Simulation summary

Formula & Case & Method & Remark & Activation barrier from the separately adsorbed reactants [eV] \\
\hline
the reaction CH3OH* + Br* → CH3O* + HBr* on Mo(110) & - & RPBE//rev-vdW-DF2 & - & 1.54 \\
the reaction cyclo[C(CHCH)CCHCHCH]* + O* → cyclo[C(CCH)CCHCHCH]* + OH* on Rh(211) & - & optB88-vdW//rev-vdW-DF2 & the same calculation in rev-vdW-DF2 missed its lab check & 1.44 \\
surface reaction CH$_3$CH(CH$_2$)NC(CH$_3$)NCH(CH$_3$)CH$_3$* + O* ⟶ CH$_3$CH(CH)NC(CH$_3$)NCH(CH$_3$)CH$_3$* + OH* on the Co(0001) slab & - & rev-vdW-DF2 & this method missed its lab check & 1.18 \\
the reaction iPr-amd* + HCOOH* → HiPr-amd* + HCOO* on Cu(111) & HiPr-amd: N,N'-diisopropylacetamidine, iPr-amd: N,N'-diisopropylacetamidinate & r²SCAN+rVV10//rev-vdW-DF2 & the same calculation in rev-vdW-DF2 missed its lab check & 0.08 \\
surface reaction CHCHCO* + O* ⟶ CCHCO* + OH* on the Ru(0001) slab & - & rev-vdW-DF2 & this method missed its lab check & 1.54 \\
AlH(CH$_3$)$_2$Br(ads) + TiBr$_3$(ads) → Al(CH$_3$)$_2$Br(ads) + TiHBr$_3$(ads) on Al-terminated γ-TiAl(110) & - & RPBE//rev-vdW-DF2 & a bond is so stretched that an adsorbate may be little more than its pieces; may include the slab's own magnetism; close to its periodic image, so may depend on the cell's size; the barrier may be far too high, as the path may not begin at the reactant's lowest pose; only an estimate, as no saddle converged & 0.78 \\
the reaction Rh(CH2CHCH2)(CO)2* + H* → Rh(CO)2* + CH3CHCH2* on Al/Rh-terminated RhAl(110) & - & r²SCAN+rVV10//rev-vdW-DF2 & the same calculation in rev-vdW-DF2 missed its lab check; the saddle is only one stage's, and another may be higher; DFT didn't follow the whole path & 0.84 \\
the reaction Ir(MeCp)(cod)* + O* → Ir(MeCp)* + cyclo[CH(O)CH2CH2CHCHCH2CH2CH]* on Ir(111) & cod: 1,5-cyclooctadiene & RPBE//rev-vdW-DF2 & the path may rise further; only an estimate, as no saddle converged & 2.09 \\